First-principles data

When the band of the O-H stretch of OH bonded to Si (one mode per cell) at the reacting site after the step Al-O-H* + HfCl4 → Al-O-HfCl3* + HCl (earlier: AlMe3 monomer binds at O-H and loses Me as CH4, then H2O replaces the grafted group's Me with OH, releasing CH4 (twice)) on α-cristobalite SiO2(101) with 4.9 single silanols per nm² (1.6 nm² cell) is calculated with PBEsol (remark: not checked against measurements; the product may have lower forms; rough, from few k-points), the in-plane IR intensity per cell (x + y) is 270 km/mol.
When the band of the O-H stretch of hydrogen-bonded OH bonded to Si (3 modes per cell) at the reacting site before the step O-H* + HfCl4 → O-HfCl3* + HCl on β-Si3N4(0001) functionalized with OH at 6.0/nm² and NH at 6.0/nm² (supercell cross-section 1.5 nm²) is calculated with HSE06-D3(BJ) (remark: not checked against measurements), the infrared band strength per cell for out-of-plane polarisation is 12 km/mol.